Calculated properties

PET-OMat-S (machine-learned potential) run on Cr4AgZnSe8 in F-43m finished: shear modulus (Hill average) = 25.28 GPa, Young's modulus (Hill average) = 67.55 GPa, elastic constant C11 = 97.58 GPa, elastic constant C12 = 54.34 GPa, elastic constant C44 = 28.06 GPa, highest zone-centre vibration of the computed cell = 283.2 cm⁻¹
SevenNet-0 (machine-learned potential) run on Sc2CoAs in Amm2 finished: volume = 17.5 Å³/atom
HSE06 run on Ti3Ta2Ru4Co (110) in P4mm, 8.6 Å film (remark: doubtful: it includes the strain energy of another functional's geometry) finished: surface energy = 2.33 J/m2
PET-OMAD-S (machine-learned potential) run on Mg3YSc3 in P63/m finished: shear modulus (Hill average) = 25.53 GPa, Young's modulus (Hill average) = 63.91 GPa, elastic constant C11 = 70.60 GPa, elastic constant C12 = 32.45 GPa, elastic constant C13 = 21.71 GPa, elastic constant C33 = 93.86 GPa